formula & symmetry & system & method & remark & RPBE energy of N$_2$ fragments coadsorbed on neighboring sites [eV] \\
\hline
LaRhGa(1 0 1) & Pnma & - & RPBE & on (101), nearest to Ga and Rh & -0.37 \\
ZrPdP & Pnma & (210) surface & RPBE & on (210), nearest to P & 0.81 \\
CeNiSi(11$\bar{2}$0) & P6$_3$/mmc & - & RPBE & on (11−20), nearest to Si & -2.26 \\
ZrTc$_2$Sb(1 1 0) & Fm$\bar{3}$m & - & RPBE & on (110), nearest to Zr & -0.44 \\